DFT results

DFT-HSE06 run on monoclinic zirconium oxide (P2_1/c), Ca-N pair (Ca(Zr)–N(O)) (remark: the host may rearrange around N_O(+3)) finished: binding energy (positive if they attract) (Ca_Zr(-2) + N_O(+3) → Ca_Zr–N_O(+1)) = 2.08 eV
DFT-HSE06 run on rhombohedral lanthanum aluminum oxide, N-N pair (N(O)–N(O)) finished: binding energy (positive if they attract) (N_O(0) + N_O(+3) → N_O–N_O(+3)) = 3.58 eV, binding energy (positive if they attract) (N_O(0) + N_O(+1) → N_O–N_O(+1)) = 2.28 eV, binding energy (positive if they attract) (N_O(-1) + N_O(-1) → N_O–N_O(-2)) = -0.20 eV
DFT-r2SCAN run on α-aluminium oxide (R-3c), Cl-La pair (Cl(O)–La(Al)) finished: binding energy (positive if they attract) (Cl_O(+1) + La_Al(+1) → Cl_O–La_Al(+2)) = 0.39 eV, binding energy (positive if they attract) (Cl_O(+1) + La_Al(0) → Cl_O–La_Al(+1)) = 0.70 eV
DFT-r2SCAN run on α-quartz silicon dioxide (P3_221), F-N pair (F(O)–N(O)) (remark: F_O–N_O(+1) is lower with its parts further apart) finished: binding energy (positive if they attract) (F_O(+1) + N_O(0) → F_O–N_O(+1)) = 0.09 eV
DFT-HSE06 run on monoclinic HfO2 (P21/c), interstitial H next to interstitial O finished: binding energy (positive if they attract) (H_i(+1) + O_i(+2) → H_i–O_i(+3)) = -0.25 eV
DFT-HSE06 run on quartz-type germanium oxide, P-Y pair (P(Ge)–Y(Ge)) (remark: the host may rearrange around P_Ge–Y_Ge(+2); Y_Ge can rearrange into a lower defect; the host may rearrange around Y_Ge(+1)) finished: binding energy (positive if they attract) (P_Ge(+1) + Y_Ge(+1) → P_Ge–Y_Ge(+2)) = 0.31 eV
PBE0 run on h-BN (P63/mmc), C on N's site next to a vacancy of N finished: binding energy (positive if they attract) (C_N(-1) + v_N(-1) → C_N–v_N(-2)) = -0.52 eV
DFT-r2SCAN run on beta-Ga2O3 (C2/m), Zr on Ga's site next to a vacancy of O (remark: Zr_Ga–v_O(+3) is lower with its parts further apart) finished: binding energy (positive if they attract) (Zr_Ga(+1) + v_O(+2) → Zr_Ga–v_O(+3)) = -0.99 eV